Calculated properties

| compound | case | method | remark | result |
|---|---|---|---|---|
| T-phase (P42/nmc) HfO2 (101) film with 6 layers of metal ions and vacuum on both sides | indexed on a 3.6 × 3.6 × 5.2 Å cell, with 2 H2O taken up on each face, doped with 1 Al for Hf and 1 interstitial H per 45 Å² cell, dopants in the middle layers | LDA on r²SCAN+rVV10 geometries | not checked against measurements; the doped film is only metastable; sensitive to the arrangement of H; its sign can depend on which middle layer the dopants took | change on doping in the vacuum-level step (face with the higher vacuum level before doping minus face with the lower vacuum level before doping) 0.17 eV |
| cubic Y2O3 | Sb-for-Y substitution (Sb_Y), on the Y site with 6 O neighbours at a mean 2.28 Å, net spin 0 μB at charge 0 and 1 μB at charge -1, in a metastable form at charge -1 | r2SCAN | one charge is never the lowest (negative U); this method missed its lab check | transition level above valence band (0/-1) 4.08 eV; transition level below conduction band (0/-1) 0.59 eV |